Calculated properties

At the HSE level, a Ta interstitial defect in CuAu-ordered AlGaAs<sub>2</sub> (P-4m2) (atomically ordered alloy) (remark: a lower state may be missing; this method missed its lab check on levels) shows a zero-phonon line (ZPL) for electron capture at q = +2 of 0.94 eV, a relaxation energy for electron capture in charge state +2 of 0.18 eV, an average phonon energy for electron capture in charge state +2 of 25 meV, a lower bound on the electron–phonon coupling strength (Huang–Rhys S) for electron capture at defect charge +2 of 7.0, a classical energy barrier to non-radiative electron capture by the defect in charge state +2 of 0.83 eV and a PL peak position for radiative electron capture by the +2 charge state of 0.76 eV. At the r2SCAN with HSE06 band edges level, a Ni interstitial defect in 4H-silicon carbide (remark: a lower state may be missing) shows a zero-phonon line (ZPL) for electron capture at q = +1 of 2.44 eV, a relaxation energy for electron capture in charge state +1 of 0.29 eV, an average phonon energy for electron capture in charge state +1 of 93 meV, a lower bound on the electron–phonon coupling strength (Huang–Rhys S) for electron capture at defect charge +1 of 3.1, a classical energy barrier to non-radiative electron capture by the defect in charge state +1 of 4.06 eV and a photoluminescence linewidth at 300 K for recombination of a conduction-band electron with the defect in charge state +1 of 0.39 eV. At the HSE level, an O-for-As substitution in zinc-blende aluminum arsenide (remark: a charge may not be stable; this method missed its lab check on levels) shows an E<sub>ZPL</sub> (hole capture, initial charge 0) of 1.39 eV, a lattice relaxation energy for hole capture by the 0 charge state of 0.50 eV, an avg. phonon energy (h⁺ capture at q = 0) of 31 meV, a lower bound to the Huang-Rhys S factor for hole capture at a centre in charge state 0 of 16.0, a classical barrier for nonradiative hole capture in charge state 0 of 0.39 eV and an emission peak energy for radiative hole capture in charge state 0 of 0.89 eV. At the r2SCAN with HSE06 band edges level, a Mg-for-Ta substitution in anosovite-type tantalum(V) nitride (8f position, CN = 6 (N), average neighbour distance 2.09 Å) shows a zero-phonon line (ZPL) for electron capture at q = +1 of 1.35 eV, a relaxation energy for electron capture in charge state +1 of 0.67 eV, an average phonon energy for electron capture in charge state +1 of 91 meV, a classical energy barrier to non-radiative electron capture by the defect in charge state +1 of 0.18 eV and a photoluminescence linewidth at 300 K for recombination of a conduction-band electron with the defect in charge state +1 of 0.60 eV. At the HSE level, a Zn-for-Al substitution in Al<sub>7</sub>ScN<sub>8</sub> (Cm) (ordered compound, not a random alloy, Wyckoff site 2a, 4 × N at d<sub>avg</sub> = 1.91 Å) (remark: not checked against measurements) shows a zero-phonon line (ZPL) for electron capture at q = 0 of 4.36 eV, a relaxation energy for electron capture in charge state 0 of 0.62 eV, an average phonon energy for electron capture in charge state 0 of 73 meV, a lower bound on the electron–phonon coupling strength (Huang–Rhys S) for electron capture at defect charge 0 of 8.5, a classical energy barrier to non-radiative electron capture by the defect in charge state 0 of 5.68 eV and a PL peak position for radiative electron capture by the 0 charge state of 3.74 eV. According to DD-RSH-CAM, an As-for-Ga substitution in zinc-blende gallium phosphide (F-43m) has an E<sub>ZPL</sub> (hole capture, initial charge 0) of 1.21 eV, a lattice relaxation energy for hole capture by the 0 charge state of 0.25 eV, an avg. phonon energy (h⁺ capture at q = 0) of 35 meV, a lower bound to the Huang-Rhys S factor for hole capture at a centre in charge state 0 of 7.2, a classical barrier for nonradiative hole capture in charge state 0 of 0.93 eV and an emission peak energy for radiative hole capture in charge state 0 of 0.96 eV. At the HSE level, a Ni interstitial defect in boron nitride (F-43m) (remark: a lower state may be missing; this method missed its lab check on levels) shows a zero-phonon line (ZPL) for electron capture at q = +1 of 3.87 eV, a relaxation energy for electron capture in charge state +1 of 1.24 eV, an average phonon energy for electron capture in charge state +1 of 87 meV, a lower bound on the electron–phonon coupling strength (Huang–Rhys S) for electron capture at defect charge +1 of 14.3, a classical energy barrier to non-radiative electron capture by the defect in charge state +1 of 1.40 eV and a PL peak position for radiative electron capture by the +1 charge state of 2.63 eV. At the DD-RSH-CAM level, a Ta-for-Si substitution in α-silicon nitride (6c site, 4-fold coordinated by nitrogen, average site–N distance 1.74 Å) (remark: this method missed its lab check on levels) shows an E<sub>ZPL</sub> (hole capture, initial charge 0) of 4.02 eV, a lattice relaxation energy for hole capture by the 0 charge state of 0.70 eV, an avg. phonon energy (h⁺ capture at q = 0) of 114 meV, a lower bound to the Huang-Rhys S factor for hole capture at a centre in charge state 0 of 6.1, a classical barrier for nonradiative hole capture in charge state 0 of 3.96 eV and an emission peak energy for radiative hole capture in charge state 0 of 3.32 eV. According to DD-RSH-CAM, a Ta-for-In substitution in Al<sub>7</sub>InN<sub>8</sub> (Cm) (atomically ordered alloy) has an E<sub>ZPL</sub> (hole capture, initial charge +1) of 3.88 eV, a lattice relaxation energy for hole capture by the +1 charge state of 0.75 eV, an avg. phonon energy (h⁺ capture at q = +1) of 91 meV, a lower bound to the Huang-Rhys S factor for hole capture at a centre in charge state +1 of 8.3, a classical barrier for nonradiative hole capture in charge state +1 of 3.23 eV and an emission peak energy for radiative hole capture in charge state +1 of 3.12 eV. At the r2SCAN with HSE06 band edges + a polaron self-interaction correction level, an In-for-Hf substitution in hafnium silicate (I4<sub>1</sub>/amd) (remark: this method missed its lab check on levels) shows a zero-phonon line (ZPL) for electron capture at q = 0 of 6.29 eV, a relaxation energy for electron capture in charge state 0 of 1.28 eV, an average phonon energy for electron capture in charge state 0 of 69 meV, a lower bound on the electron–phonon coupling strength (Huang–Rhys S) for electron capture at defect charge 0 of 18.4, a classical energy barrier to non-radiative electron capture by the defect in charge state 0 of 4.92 eV and a photoluminescence linewidth at 300 K for recombination of a conduction-band electron with the defect in charge state 0 of 0.75 eV. At the DD-RSH-CAM level, a Mo interstitial defect in wurtzite gallium nitride (P6<sub>3</sub>mc) (remark: a lower state may be missing; this method missed its lab check on levels) shows an E<sub>ZPL</sub> (hole capture, initial charge +2) of 2.00 eV, a lattice relaxation energy for hole capture by the +2 charge state of 0.75 eV, an avg. phonon energy (h⁺ capture at q = +2) of 63 meV, a lower bound to the Huang-Rhys S factor for hole capture at a centre in charge state +2 of 11.9, a classical barrier for nonradiative hole capture in charge state +2 of 0.52 eV and an emission peak energy for radiative hole capture in charge state +2 of 1.25 eV. At the HSE level, a Ti-for-Al substitution in wurtzite aluminum nitride (P6<sub>3</sub>mc) (remark: this method missed its lab check on levels) shows an E<sub>ZPL</sub> (hole capture, initial charge 0) of 3.55 eV, a lattice relaxation energy for hole capture by the 0 charge state of 0.82 eV, an avg. phonon energy (h⁺ capture at q = 0) of 87 meV, a lower bound to the Huang-Rhys S factor for hole capture at a centre in charge state 0 of 9.4, a classical barrier for nonradiative hole capture in charge state 0 of 2.25 eV and an emission peak energy for radiative hole capture in charge state 0 of 2.72 eV.